[PBE0-D3(BJ)/SMD//B3LYP-D4] HF2⁻-mediated Ge–O cleavage of Ge(OH)2F-OSiH3, a cluster model of oxidized SiGe, in aqueous solution, 3 additional explicit water molecules, 1 M etchant, associative mechanism (remark: this method missed its lab check): G(reactant complex) − G(separated reactants) at 25 °C = 8.2 kJ mol⁻¹, free energy of the Ge–F bond-forming transition state TS1 relative to the isolated reactants at 25 °C = 17.9 kJ mol⁻¹, relative free energy ΔG of the adduct IM1 at 25 °C (separated reactants taken as zero) = -12.4 kJ mol⁻¹, ΔG(TS2, Ge–F formation + H transfer) vs. separated reactants at 25 °C = 23.2 kJ mol⁻¹, second-intermediate free energy referenced to the free reactants (adduct, 25 °C) = 8.4 kJ mol⁻¹, Gibbs energy of the third reaction intermediate (adduct) minus the summed Gibbs energies of the individual reactants at 25 °C = 1.5 kJ mol⁻¹
[LC-ωPBE-D3(BJ)/SMD//B3LYP-D4] hydrolytic cleavage of the silicon–oxygen bond of the SiO2 model compound Si(OH)3-OSiH3 facilitated by aqueous HF, 3 additional explicit water molecules, 1 M etchant, associative mechanism (remark: this method missed its lab check): G(reactant complex) − G(separated reactants) at 25 °C = 28.8 kJ mol⁻¹, free energy of the Si–O bond-forming transition state TS1 relative to the isolated reactants at 25 °C = 66.9 kJ mol⁻¹, relative free energy ΔG of the adduct IM1 at 25 °C (separated reactants taken as zero) = 62.2 kJ mol⁻¹, second-intermediate free energy referenced to the free reactants (adduct, 25 °C) = 87.8 kJ mol⁻¹, Gibbs energy of the third reaction intermediate (adduct) minus the summed Gibbs energies of the individual reactants at 25 °C = 82.0 kJ mol⁻¹, Gibbs free energy of the product complex relative to the separated reactants at 25 °C = 41.3 kJ mol⁻¹
[LC-ωPBE-D3(BJ)/SMD//B3LYP-D4] oxidation of the Si-Si bond in the silicon cluster model Si(OH)2F-SiH3 by H2O2 in aqueous solution, reactants plus 3 explicit H2O, etchant conc. 1 M, multistep oxidative route (remark: this method missed its lab check): G(reactant complex) − G(separated reactants) at 25 °C = 17.5 kJ mol⁻¹, ΔG(INT) vs. separated reactants (adduct, 25 °C) = 53.8 kJ mol⁻¹, second transition-state free energy at 25 °C for silicon–oxygen bond formation with hydrogen transfer and cleavage of the Si–Si and O–O bonds, referenced to infinitely separated reactants = 102.1 kJ mol⁻¹, Gibbs free energy of the product complex relative to the separated reactants at 25 °C = -523.7 kJ mol⁻¹
[LC-ωPBE-D3(BJ)/SMD//B3LYP-D4] breaking of the Ga–O bond in the Ga2O3 model compound Ga(OH)2(H2O)-OGa(OH)2(H2O) by the HO2⁻ ion (its O–O bond remaining unbroken) under aqueous conditions, 3 additional explicit water molecules, 1 M etchant, pathway in which the metal first binds the incoming group (remark: this method missed its lab check; includes the metal's uptake of water; the metal may hold too few waters; forms with a further bridge, which can be much lower, were left out): G(reactant complex) − G(separated reactants) at 25 °C = -49.4 kJ mol⁻¹, free energy of the Ga–O bond-forming transition state TS1 relative to the isolated reactants at 25 °C = -2.9 kJ mol⁻¹, ΔG(INT1) at 25 °C relative to separated reactants (scissile bond intact, incoming non-water ligand coordinated to the metal) = -16.9 kJ mol⁻¹, relative Gibbs energy of TS2 (hydrogen transfer, 25 °C, separated reactants as zero) = -17.8 kJ mol⁻¹, G_rel of intermediate 2 after coordination of a new non-water ligand to the metal and before bond cleavage (25 °C, reference: separated reactants) = -20.8 kJ mol⁻¹, Gibbs free energy of TS3 (2 H transfers) relative to the separated reactants at 25 °C = -15.6 kJ mol⁻¹
[LC-ωPBE-D3(BJ)/SMD//B3LYP-D4] Si–Cl bond scission in SiH3-Cl by F⁻(aq), 3 additional explicit water molecules, 1 M etchant, associative mechanism (remark: this method missed its lab check): G(reactant complex) − G(separated reactants) at 25 °C = 31.2 kJ mol⁻¹, ΔG(INT) vs. separated reactants (adduct, 25 °C) = -17.5 kJ mol⁻¹, Gibbs free energy of the product complex relative to the separated reactants at 25 °C = -25.3 kJ mol⁻¹
[ωB97M-V/SMD//B3LYP-D4] aqueous germanium–hydrogen bond oxidation in the Ge(SiH3)F2–H cluster model of SiGe with HO2⁻ as the oxidizing agent, reactants plus 3 explicit H2O, etchant conc. 1 M, multistep oxidative route (remark: this method missed its lab check): G(reactant complex) − G(separated reactants) at 25 °C = 10.5 kJ mol⁻¹, ΔG(INT) vs. separated reactants (adduct, 25 °C) = -32.2 kJ mol⁻¹, Gibbs free energy of the product complex relative to the separated reactants at 25 °C = -433.1 kJ mol⁻¹
[ωB97M-V/SMD//B3LYP-D4] aqueous oxidation of the Si-H bond of Si-H at a corner of a ten-atom cage cut from silicon and capped with H, as on a (111) face (a cluster model of silicon) by HO2⁻, reactants plus 3 explicit H2O, etchant conc. 1 M, multistep oxidative route (remark: this method missed its lab check): G(reactant complex) − G(separated reactants) at 25 °C = 16.5 kJ mol⁻¹, free energy of the Si–O bond-forming transition state TS1 relative to the isolated reactants at 25 °C = 27.5 kJ mol⁻¹, ΔG(INT) vs. separated reactants (adduct, 25 °C) = 16.1 kJ mol⁻¹, Gibbs free energy of the product complex relative to the separated reactants at 25 °C = -409.5 kJ mol⁻¹
[PBE0-D3(BJ)/SMD//B3LYP-D4] cleavage of the In–P bond by aqueous HF2⁻ in the In(OH)2(H2O)-PH2 cluster model of InP, 3 additional explicit water molecules, 1 M etchant, pathway in which the metal first binds the incoming group (remark: this method missed its lab check; includes the metal's uptake of water; the metal may hold too few waters): G(reactant complex) − G(separated reactants) at 25 °C = -16.8 kJ mol⁻¹, free energy of the In–F bond-forming transition state TS1 relative to the isolated reactants at 25 °C = 4.2 kJ mol⁻¹, ΔG(INT1) at 25 °C relative to separated reactants (scissile bond intact, incoming non-water ligand coordinated to the metal) = -26.4 kJ mol⁻¹, relative Gibbs energy of TS2 (hydrogen transfer, 25 °C, separated reactants as zero) = 41.8 kJ mol⁻¹, G_rel of intermediate 2 after coordination of a new non-water ligand to the metal and before bond cleavage (25 °C, reference: separated reactants) = 20.0 kJ mol⁻¹, free energy of the third transition state (In-P bond breaking) with respect to the isolated reactants at 25 °C = 29.0 kJ mol⁻¹
[r2SCAN-D4/SMD//B3LYP-D4] splitting of the germanium model compound Ge(GeH3)2(OH)-GeH3 at the Ge-Ge bond by the HF2⁻ anion in water, 1 M etchant, +3 explicit H2O, direct reaction, no adduct formed (remark: this method missed its lab check): G(reactant complex) − G(separated reactants) at 25 °C = 15.3 kJ mol⁻¹, G(TS1) − G(separated reactants) for Ge-F formation and Ge-Ge cleavage at 25 °C = 116.2 kJ mol⁻¹, G_rel of the intermediate after bond scission and attachment of a new group to the center (25 °C, reference: separated reactants) = 110.7 kJ mol⁻¹, ΔG(TS2, 3 H transfers) vs. separated reactants at 25 °C = 114.3 kJ mol⁻¹, Gibbs free energy of the product complex relative to the separated reactants at 25 °C = 16.4 kJ mol⁻¹
[DLPNO-CCSD(T)/CBS//B3LYP-D4 plus ωB97M-V/SMD solvation] breaking of the Si-N bond by OH⁻(aq) in SiN_x modeled as the cluster Si(NH2)2F-NHSiH3, 1 further explicit water, etchant at 1 mol/L, associative path (remark: this method missed its lab check; with so few waters the separated reactants lie too high, so the etchant seems too reactive): G(reactant complex) − G(separated reactants) at 25 °C = 19.5 kJ mol⁻¹, free energy of the Si–O bond-forming transition state TS1 relative to the isolated reactants at 25 °C = 43.0 kJ mol⁻¹, relative free energy ΔG of the adduct IM1 at 25 °C (separated reactants taken as zero) = -24.2 kJ mol⁻¹, second-intermediate free energy referenced to the free reactants (adduct, 25 °C) = 19.2 kJ mol⁻¹, Gibbs free energy of the product complex relative to the separated reactants at 25 °C = -39.9 kJ mol⁻¹
[LC-ωPBE-D3(BJ)/SMD//B3LYP-D4] cleavage of the Ge–O bond by aqueous HF2⁻ in the Ge(OH)F2-OGe(OH)3 cluster model of GeO2, 3 additional explicit water molecules, 1 M etchant, associative mechanism (remark: this method missed its lab check): G(reactant complex) − G(separated reactants) at 25 °C = 7.3 kJ mol⁻¹, free energy of TS1 (Ge–F formation with H transfer) relative to the isolated reactants at 25 °C = 23.2 kJ mol⁻¹, relative free energy ΔG of the adduct IM1 at 25 °C (separated reactants taken as zero) = -31.9 kJ mol⁻¹, ΔG(TS2, Ge–F formation + H transfer) vs. separated reactants at 25 °C = -8.1 kJ mol⁻¹, second-intermediate free energy referenced to the free reactants (adduct, 25 °C) = -44.2 kJ mol⁻¹, relative Gibbs energy of the third transition state (hydrogen transfer, 25 °C, separated reactants = 0) = -30.5 kJ mol⁻¹
[ωB97M-V/SMD//B3LYP-D4] Si-N bond breaking by HF(aq) in SiCN modeled as a Si(CH3)3-NHSiH3 cluster, 3 additional explicit water molecules, 1 M etchant, associative mechanism (remark: this method missed its lab check): G(reactant complex) − G(separated reactants) at 25 °C = 21.4 kJ mol⁻¹, free energy of the Si–F bond-forming transition state TS1 relative to the isolated reactants at 25 °C = 41.7 kJ mol⁻¹, ΔG(INT) vs. separated reactants (adduct, 25 °C) = 0.1 kJ mol⁻¹, ΔG‡(TS2) with respect to the separated reactants for Si–N bond scission at 25 °C = 0.8 kJ mol⁻¹, Gibbs free energy of the product complex relative to the separated reactants at 25 °C = -27.7 kJ mol⁻¹
[LC-ωPBE-D3(BJ)/SMD//B3LYP-D4] oxidation of the Si–H bond in the silicon cluster model SiH2(SiH3)–H by HO2⁻ in aqueous solution, reactants plus 3 explicit H2O, etchant conc. 1 M, multistep oxidative route (remark: this method missed its lab check): G(reactant complex) − G(separated reactants) at 25 °C = 29.2 kJ mol⁻¹, free energy of the Si–O bond-forming transition state TS1 relative to the isolated reactants at 25 °C = 34.4 kJ mol⁻¹, ΔG(INT) vs. separated reactants (adduct, 25 °C) = 26.0 kJ mol⁻¹, TS2 free energy relative to the sum of the isolated reactants (H-O forms as Si-H and O-O break with H transfer, T = 25 °C) = 106.0 kJ mol⁻¹, Gibbs free energy of the product complex relative to the separated reactants at 25 °C = -415.6 kJ mol⁻¹
[PBE0-D3(BJ)/SMD//B3LYP-D4] aqueous oxidation of the Si-H bond of Si(SiH3)3-H (a cluster model of silicon) by H2O2 with H3O⁺, +3 explicit H2O, [preassociated etchant] = 1 M, one-step oxidation (remark: this method missed its lab check): G(reactant complex) − G(separated reactants) at 25 °C = 20.1 kJ mol⁻¹, ΔG‡ vs separated reactants (Si–O and H–O formation, Si–H and O–O cleavage, transfer of 2 H, 25 °C) = 115.2 kJ mol⁻¹, Gibbs free energy of the product complex relative to the separated reactants at 25 °C = -385.0 kJ mol⁻¹
[ωB97M-V/C-PCM//B3LYP-D4] aqueous Si-Si cleavage reaction between NH3 and the Si(SiH3)(OH)2-SiH3 cluster model of silicon, 3 additional explicit water molecules, 1 M etchant, associative mechanism (remark: this method missed its lab check): G(reactant complex) − G(separated reactants) at 25 °C = 17.3 kJ mol⁻¹, free energy of the Si–N bond-forming transition state TS1 relative to the isolated reactants at 25 °C = 49.5 kJ mol⁻¹, relative free energy ΔG of the adduct IM1 at 25 °C (separated reactants taken as zero) = 49.9 kJ mol⁻¹, ΔG‡ of TS2 (Si–Si scission, 25 °C) measured from the separated reactants = 93.5 kJ mol⁻¹, G(INT2) − G(separated reactants) at 25 °C (bond broken, new group on the center) = 85.7 kJ mol⁻¹, relative Gibbs energy of the third transition state (hydrogen transfer, 25 °C, separated reactants = 0) = 89.6 kJ mol⁻¹
[PBE0-D3(BJ)/SMD//B3LYP-D4] Si-O scission by H3PO4(aq) in Si(OH)3-OHf(OH)3 (Hf silicate cluster), 3 additional explicit water molecules, 1 M etchant, associative mechanism (remark: this method missed its lab check; includes the metal's uptake of water; the metal may hold too few waters; forms with a further bridge, which can be much lower, were left out): G(reactant complex) − G(separated reactants) at 25 °C = -52.9 kJ mol⁻¹, free energy of TS1 (Si–O formation with H transfer) relative to the isolated reactants at 25 °C = 8.7 kJ mol⁻¹, ΔG(INT) vs. separated reactants (adduct, 25 °C) = -1.0 kJ mol⁻¹, ΔG‡(TS2) with respect to the separated reactants for Si–O bond scission at 25 °C = 16.6 kJ mol⁻¹, Gibbs free energy of the product complex relative to the separated reactants at 25 °C = -38.0 kJ mol⁻¹
[LC-ωPBE-D3(BJ)/SMD//B3LYP-D4] cleavage of the Si–O bond by aqueous HF2⁻ in the Si(OSiH3)2(OCH3)-OSiH3 cluster model of SiO2, 3 additional explicit water molecules, 1 M etchant, associative mechanism (remark: this method missed its lab check): G(reactant complex) − G(separated reactants) at 25 °C = 31.9 kJ mol⁻¹, free energy of the Si–F bond-forming transition state TS1 relative to the isolated reactants at 25 °C = 60.5 kJ mol⁻¹, ΔG(INT) vs. separated reactants (adduct, 25 °C) = 34.5 kJ mol⁻¹, G(TS2) − G(separated reactants) for Si–O bond breaking with H transfer at 25 °C = 67.8 kJ mol⁻¹, Gibbs free energy of the product complex relative to the separated reactants at 25 °C = 24.7 kJ mol⁻¹
[LC-ωPBE-D3(BJ)/SMD//B3LYP-D4] Al-Sb bond breaking by HBr(aq) in AlSb modeled as an Al(OH)2(H2O)-SbH2 cluster, 1 M pre-complexed etchant, +3 explicit H2O, new metal-ligand bond forms first (remark: this method missed its lab check; includes the metal's uptake of water; the metal may hold too few waters): G(reactant complex) − G(separated reactants) at 25 °C = -15.2 kJ mol⁻¹, free energy of the Al–Br bond-forming transition state TS1 relative to the isolated reactants at 25 °C = -6.5 kJ mol⁻¹, ΔG(INT1) at 25 °C relative to separated reactants (scissile bond intact, incoming non-water ligand coordinated to the metal) = -16.0 kJ mol⁻¹, ΔG‡(TS2) with respect to the separated reactants for Al–Sb bond scission at 25 °C = 27.1 kJ mol⁻¹, Gibbs energy of the second intermediate relative to the separated reactants (with the bond broken and a new group other than water on the metal, 25 °C) = -0.7 kJ/mol, relative Gibbs energy of the third transition state (hydrogen transfer, 25 °C, separated reactants = 0) = -0.9 kJ mol⁻¹
[LC-ωPBE-D3(BJ)/SMD//B3LYP-D4] aqueous cleavage of the Si-O bond of Si(CH2SiH3)(OH)2-OSiH3 (a cluster model of a low-k film or a silane's monolayer) by HF with H3O⁺, 3 additional explicit water molecules, 1 M preassociated etchant, associative pathway (remark: this method missed its lab check): G(reactant complex) − G(separated reactants) at 25 °C = 18.5 kJ mol⁻¹, relative Gibbs free energy of TS1 (Si-F bond forming and 3 H transfers, 25 °C, separated reactants set to zero) = 77.0 kJ mol⁻¹, relative free energy ΔG of the adduct IM1 at 25 °C (separated reactants taken as zero) = 34.1 kJ mol⁻¹, second-intermediate free energy referenced to the free reactants (adduct, 25 °C) = 29.2 kJ mol⁻¹, relative Gibbs energy of the third transition state (hydrogen transfer, 25 °C, separated reactants = 0) = 49.3 kJ mol⁻¹, Gibbs energy of the third reaction intermediate (adduct) minus the summed Gibbs energies of the individual reactants at 25 °C = 44.9 kJ mol⁻¹
[r2SCAN-D4/SMD//B3LYP-D4] silicon nitride wet-etch step in which water, aided by NH3, cleaves the Si-N bond of the model cluster Si(NH2)2(OH)-NHSiH3 in aqueous solution, 3 additional explicit water molecules, 1 M etchant, associative mechanism (remark: this method missed its lab check): G(reactant complex) − G(separated reactants) at 25 °C = 13.3 kJ mol⁻¹, free energy of TS1 (Si–O formation with H transfer) relative to the isolated reactants at 25 °C = 44.8 kJ mol⁻¹, relative free energy ΔG of the adduct IM1 at 25 °C (separated reactants taken as zero) = 42.2 kJ mol⁻¹, second-intermediate free energy referenced to the free reactants (adduct, 25 °C) = -9.7 kJ mol⁻¹, relative Gibbs energy of the third transition state (hydrogen transfer, 25 °C, separated reactants = 0) = 22.5 kJ mol⁻¹, Gibbs energy of the third reaction intermediate (adduct) minus the summed Gibbs energies of the individual reactants at 25 °C = 24.9 kJ mol⁻¹
[LC-ωPBE-D3(BJ)/SMD//B3LYP-D4] the aqueous cleavage of the Si-O bond of Si(CH=CH2)(OH)2-OSiH3 (a cluster model of a low-k film or a silane's monolayer) by HF with H3O⁺, 3 further explicit waters, etchant at 1 mol/L, its parts already together, associative path (remark: this method missed its lab check): G(reactant complex) − G(separated reactants) at 25 °C = 20.9 kJ mol⁻¹, free energy of TS1 (Si–F formation with H transfer) relative to the isolated reactants at 25 °C = 68.7 kJ mol⁻¹, relative free energy ΔG of the adduct IM1 at 25 °C (separated reactants taken as zero) = 46.8 kJ mol⁻¹, relative Gibbs energy of TS2 (hydrogen transfer, 25 °C, separated reactants as zero) = 47.1 kJ mol⁻¹, second-intermediate free energy referenced to the free reactants (adduct, 25 °C) = 43.6 kJ mol⁻¹, Gibbs free energy of the product complex relative to the separated reactants at 25 °C = 18.0 kJ mol⁻¹
[LC-ωPBE-D3(BJ)/SMD//B3LYP-D4] acid hydrolysis of the Si–Ge bond in the SiGe cluster model Si(GeH3)(OH)2-GeH3 by aqueous H3O⁺, 1 M etchant, +3 explicit H2O, direct reaction, no adduct formed (remark: this method missed its lab check; probably too high, as the hydronium must stay beside the bond): G(reactant complex) − G(separated reactants) at 25 °C = 32.5 kJ mol⁻¹, Gibbs free energy of the first transition state (Si–O formation, Si–Ge cleavage and H transfer) relative to the separated reactants at 25 °C = 139.6 kJ mol⁻¹, G_rel of the intermediate after bond scission and attachment of a new group to the center (25 °C, reference: separated reactants) = 128.0 kJ mol⁻¹, Gibbs free energy of the product complex relative to the separated reactants at 25 °C = -39.8 kJ mol⁻¹
[ωB97M-V/SMD//B3LYP-D4] the aqueous cleavage of the Si-O bond of Si(SiH3)3-OH (a cluster model of silicon) by HF, 3 further explicit waters, etchant at 1 mol/L, associative path (remark: this method missed its lab check): G(reactant complex) − G(separated reactants) at 25 °C = 20.2 kJ mol⁻¹, relative Gibbs free energy of TS1 (Si-F bond forming and 2 H transfers, 25 °C, separated reactants set to zero) = 69.1 kJ mol⁻¹, ΔG(INT) vs. separated reactants (adduct, 25 °C) = 65.1 kJ mol⁻¹, Gibbs free energy of the product complex relative to the separated reactants at 25 °C = 5.9 kJ mol⁻¹
[r2SCAN-D4/SMD//B3LYP-D4] F⁻-assisted hydrolysis of the Si–N bond in the silicon nitride cluster model Si(OH)3-N(SiH3)2 in aqueous solution, 1 M etchant, +3 explicit H2O, direct reaction, no adduct formed (remark: this method missed its lab check): G(reactant complex) − G(separated reactants) at 25 °C = -4.5 kJ mol⁻¹, G(TS) − G(separated reactants) at 25 °C for forming Si-O, breaking Si-N and transferring H = 84.8 kJ mol⁻¹, Gibbs free energy of the product complex relative to the separated reactants at 25 °C = -33.4 kJ mol⁻¹